{"formula": "amorphous SiO2 surface with OH at an areal density of 4.1 nm⁻²", "case": "C atom (in a molecule with no bond to the surface; bonded to O and Co; one of 6 alike) of intact adsorbed dicobalt hexacarbonyl tert-butylacetylene, surface concentration Γ = 0.69 nm⁻²", "xc": "HSE06 ΔSCF on r2SCAN+rVV10 geometries", "remark": "its lab check passed, but had no case like this; one small patch, and a learned potential made the glass; the surface is metastable, as it has a lower form; less sure, as electrons probably drifted into a level that the hole pulls down", "core-level C 1s binding energy (from the vacuum level of the adsorbate-free surface, calibrated to one measured line) [eV]": 293.04}